{"compound": "SrP", "space_group": "P-62m", "method": "diffusion Monte Carlo on cohesion (with LDA's fixed nodes, against r²SCAN+rVV10)", "DMC correction to the cohesive energy [eV atom⁻¹]": -0.34}
{"compound": "Na15Zr8ClO24", "space_group": "Cm", "method": "DFT-HSE06", "V/N [Å3/atom]": 12.9}
{"compound": "LaMoGa", "space_group": "Cmcm", "method": "DFT-r2SCAN", "E_form [eV atom⁻¹]": -0.41}
{"compound": "Zn2HfGeO6", "space_group": "C2/m", "method": "DFT-r2SCAN", "calculated bandgap [eV]": 2.62}
{"compound": "Mn2TiGe", "space_group": "Fm-3m", "method": "r²SCAN+rVV10", "V/N [Å3/atom]": 13.8}
{"compound": "Cu3Nb2N3S", "space_group": "P2_1", "method": "r²SCAN+rVV10", "V/N [Å3/atom]": 11.8}
{"compound": "Mn4Ir2AlB2", "space_group": "Cmmm", "method": "DFT-r2SCAN", "net spin moment [μB per atom]": 0.00}
{"compound": "TiTa4B6", "space_group": "Cmmm", "method": "DFT-r2SCAN", "E_form [eV atom⁻¹]": -0.94}